crystal & space group & system & theory & remark & result \\
\hline
CrAl & Pnma & neutral Cr vacancy (next to 8 Al and 6 Cr), 32-atom cell & mBEEF & doubtful: the moment doesn't fit the electron count, so bands are partly filled on this k-mesh & net spin magnetisation per cell 5.833 μ_B; maximum atom-resolved spin moment 3.011 μ_B \\
Mn2SCl2 & C2/m & neutral Mn vacancy, 30-atom cell & r2SCAN meta-GGA & - & net spin magnetisation per cell 3 μ_B; maximum atom-resolved spin moment 4.468 μ_B \\
CsNiC2N2Br & I4/mmm & neutral carbon-on-nitrogen antisite (C_N), 28-atom cell & DFT-LDA & doubtful: the moment doesn't fit the electron count, so bands are partly filled on this k-mesh & net spin magnetisation per cell 2.7 μ_B; maximum atom-resolved spin moment 1.342 μ_B \\
TiAgF6 & P-1 & neutral Ag vacancy, 32-atom cell & SOGGA & - & net spin magnetisation per cell 1 μ_B; maximum atom-resolved spin moment 0.270 μ_B \\
MgCdZn4S6 & P3m1 & neutral hydrogen interstitial (H_i), 36-atom cell & B3LYP & doubtful & net spin magnetisation per cell 0.500 μ_B; maximum atom-resolved spin moment 0.124 μ_B \\
Li3ScB2O6 & P2_1/c & silicon-on-boron substitution (Si_B), 1 in 8 & r2SCAN meta-GGA & - & net spin magnetisation per cell 1 μ_B; maximum atom-resolved spin moment 0.216 μ_B \\
MoPt6Ni5 & Cmmm & Ga substituting for Pt (next to 2 Mo, 6 Ni and 4 Pt), 1 in 18 & r2SCAN meta-GGA & doubtful & net spin magnetisation per cell 10.58 μ_B \\
Mg2HfSnO6 & R3 & neutral magnesium monovacancy (V_Mg) (site 2 of 2), 40-atom cell & r2SCAN meta-GGA & - & net spin magnetisation per cell 2 μ_B; maximum atom-resolved spin moment 0.323 μ_B \\
Zr2I5Cl & Amm2 & Te substituting for I (site 2 of 3), 20% Te & r²SCAN+D3(BJ) & doubtful & net spin magnetisation per cell 0.500 μ_B; maximum atom-resolved spin moment 0.142 μ_B \\
pyrochlore-type lanthanum zirconate & - & carbon-on-oxygen substitution (C_O) (next to 4 La), 1 in 28 & DD-RSH-CAM & - & net spin magnetisation per cell 2 μ_B; maximum atom-resolved spin moment 0.814 μ_B \\
CrPO5 & Cc & neutral phosphorus monovacancy (V_P), 28-atom cell & r2SCAN meta-GGA & - & net spin magnetisation per cell 1 μ_B \\
MoOCl4 & I4 & F substituting for O, 1 in 4 & r²SCAN+D3(BJ) & - & net spin magnetisation per cell 1 μ_B; maximum atom-resolved spin moment 0.351 μ_B \\
copper metasilicate & Pmma & titanium-on-silicon substitution (Ti_Si), 25% Ti & r²SCAN+D3(BJ) & not the ground state & net spin magnetisation per cell 4 μ_B; maximum atom-resolved spin moment 0.712 μ_B \\
Pb3O4 & Pbam & B substituting for O (4-fold site), 1 in 16 & HSE06 hybrid DFT & - & net spin magnetisation per cell 1 μ_B; maximum atom-resolved spin moment 0.393 μ_B \\
CaAsN & P21/m & neutral As vacancy, 48-atom cell & PBEsol+SOC & doubtful: the moment doesn't fit the electron count, so bands are partly filled on this k-mesh & net spin magnetisation per cell 0.675 μ_B; maximum atom-resolved spin moment 0.153 μ_B; maximum on-site orbital magnetic moment (absolute value) 0.001 μ_B \\
LaTaN2O & Pbcm & neutral lanthanum monovacancy (V_La), 40-atom cell & r2SCAN meta-GGA & - & net spin magnetisation per cell 3 μ_B; maximum atom-resolved spin moment 0.370 μ_B \\
Y2LuAlO6 & R-3 & hafnium-on-yttrium substitution (Hf_Y), 1 in 8 & DFT (PBEsol) & - & net spin magnetisation per cell 1 μ_B; maximum atom-resolved spin moment 0.135 μ_B \\
andalusite (Al2SiO5) & - & chromium-on-silicon substitution (Cr_Si), 1 in 4 & mTASK & - & net spin magnetisation per cell 1.997 μ_B; maximum atom-resolved spin moment 2.130 μ_B \\
1T-hafnium diselenide & P-3m1 & rhenium-on-hafnium substitution (Re_Hf), 1 in 18 & rVV10 & - & net spin magnetisation per cell 3 μ_B; maximum atom-resolved spin moment 1.864 μ_B \\
RbVN2 & Fd-3m & neutral nitrogen monovacancy (v_N), 32-atom cell & DFT (PBEsol) & doubtful & net spin magnetisation per cell 0.397 μ_B; maximum atom-resolved spin moment 0.052 μ_B \\
Rb3NaW2O8 & P-3m1 & arsenic-on-oxygen substitution (As_O) (2-fold site), 1 in 16 & GAM & - & net spin magnetisation per cell 1 μ_B; maximum atom-resolved spin moment 0.339 μ_B \\
Na3AlAs2 & Ibam & tin-on-arsenic substitution (Sn_As), 1 in 16 & r2SCAN meta-GGA & - & net spin magnetisation per cell 1 μ_B; maximum atom-resolved spin moment 0.246 μ_B \\
Ba4AsSe2Cl & P2/m & silicon-on-arsenic substitution (Si_As), 1 in 4 & DFT (PBEsol) & doubtful: the moment doesn't fit the electron count, so bands are partly filled on this k-mesh & net spin magnetisation per cell 0.778 μ_B; maximum atom-resolved spin moment 0.415 μ_B \\
Al7P2As3Sb2 & R3m & Si substituting for P (site 2 of 2), 1 in 8 & r2SCAN meta-GGA & doubtful: the moment doesn't fit the electron count, so bands are partly filled on this k-mesh & net spin magnetisation per cell 0.556 μ_B; maximum atom-resolved spin moment 0.050 μ_B \\
Ca6RuO8 & I4/mmm & neutral hydrogen interstitial (H_i), 30-atom cell & DFT (PBEsol) & - & net spin magnetisation per cell 3 μ_B; maximum atom-resolved spin moment 1.123 μ_B \\
aluminum antimonide & F-43m & sodium-on-aluminum substitution (Na_Al), 1 in 16 & r²SCAN0 & doubtful & net spin magnetisation per cell 0.250 μ_B; maximum atom-resolved spin moment 0.031 μ_B \\
RbKMnF6 & F-43m & neutral rubidium monovacancy (V_Rb), 36-atom cell & r2SCAN meta-GGA & - & net spin magnetisation per cell 11 μ_B; maximum atom-resolved spin moment 2.396 μ_B \\
BaCoS2O8 & C2/m & neutral native cobalt interstitial (Co_i), 36-atom cell & vdW-DF2 & - & net spin magnetisation per cell 10 μ_B; maximum atom-resolved spin moment 2.370 μ_B \\
Ir2Rh & Immm & cobalt-on-rhodium substitution (Co_Rh), 1 in 9 & r2SCAN meta-GGA & doubtful & net spin magnetisation per cell 2.466 μ_B \\
KNiRhCl6 & P312 & neutral native rhodium interstitial (Rh_i), 27-atom cell & r2SCAN meta-GGA & doubtful & net spin magnetisation per cell 4.999 μ_B; maximum atom-resolved spin moment 1.575 μ_B \\
Mo4Se3Te5 & Pm & Al substituting for Mo (site 4 of 4), 12.5% Al & rev-vdW-DF2 & doubtful: the moment doesn't fit the electron count, so bands are partly filled on this k-mesh & net spin magnetisation per cell 0.556 μ_B; maximum atom-resolved spin moment 0.183 μ_B \\
Ca4IrO6 & R-3c & tin-on-iridium substitution (Sn_Ir), 1 in 4 & AK13 & - & net spin magnetisation per cell 3 μ_B; maximum atom-resolved spin moment 0.718 μ_B \\